Simulation summary

Within GGA-PBEsol, Sr substituting for La in La6NbO12 (space group R-3) (1 in 12) is found to have a substitution energy E_sub of 3.87 eV.
The As_Ge defect (4-fold site) in Ge2LaLi (space group Pnma, No. 62) (sublattice concentration 1/16) was studied in MACE-MPA-0 (machine-learned potential), where its substitution energy E_sub equals -0.50 eV.
Within r²SCAN, the La_Sr defect in Sr-åkermanite (MgO7Si2Sr2) (space group P-42_1m, No. 113) (sublattice concentration 1/8) is found to have a substitution energy E_sub of 1.53 eV.
The C_N defect (next to 3 Ta and 3 V) in N4NbTa2V (space group P-6m2, No. 187) (sublattice concentration 1/16) was studied in r²SCAN+rVV10, where its substitution energy E_sub equals 1.95 eV.
The Cu_Zn defect (site 6 of 7) in MgSe2Te6Zn7 (space group Cm, No. 8) (sublattice concentration 1/14) was studied in r²SCAN+SOC (remark: doubtful: it includes the strain energy of another functional's geometry), where its substitution energy E_sub equals 1.38 eV.
B substituting for Si (site 3 of 3) in Si5GeSn4 (space group I-4m2) (1 in 15) was studied in r²SCAN+D3(BJ)-ATM, where its substitution energy E_sub equals 1.23 eV.
The Cu_Au defect in AuPdZr2 (space group P4/mmm, No. 123) (sublattice concentration 1/8) was studied in optB88-vdW (remark: doubtful: it includes the strain energy of another functional's geometry), where its substitution energy E_sub equals 0.94 eV.
Within r²SCAN, the Cs_Ba defect in BaLaMgO6Ru (space group I-4, No. 82) (sublattice concentration 1/4) (remark: not the ground state) is found to have a substitution energy E_sub of 5.51 eV.
The Zn_Au defect (next to 6 Ag and 6 Au) in Ag2Au7 (space group P-31m, No. 162) (sublattice concentration 1/21) was studied in r²SCAN (remark: doubtful), where its substitution energy E_sub equals -0.07 eV.
The As_Sb defect in half-Heusler LuPtSb (space group F-43m, No. 216) (sublattice concentration 1/8) was studied in HSE (remark: doubtful: it includes the strain energy of another functional's geometry), where its substitution energy E_sub equals 0.47 eV.
Within HSE, the Al_Ga defect (site 3 of 3) in Ga3La (space group C2/m, No. 12) (sublattice concentration 1/24) (remark: doubtful: it includes the strain energy of another functional's geometry) is found to have a substitution energy E_sub of 0.17 eV.
Pt substituting for Rh in CaRh4P3 (space group P4/mmm) (1 in 16) was studied in AM05 (remark: doubtful: it includes the strain energy of another functional's geometry), where its substitution energy E_sub equals 0.65 eV.
Re substituting for Ta (site 2 of 2) in 6R-TaSe2 (space group R3m) (1 in 8) was studied in rVV10, where its substitution energy E_sub equals 1.00 eV.
Within PET-OMat-S (machine-learned potential), Be substituting for Co in B20 CoSi (space group P213) (1 in 16) is found to have a substitution energy E_sub of 1.85 eV.
Lu substituting for Ba in BaLaSi2 (space group P21/m) (1 in 8) was studied in r²SCAN, where its substitution energy E_sub equals 0.60 eV.
The Sb_V defect in Rh3V (space group Pm-3m, No. 221) (sublattice concentration 1/8) was studied in r²SCAN, where its substitution energy E_sub equals 0.58 eV.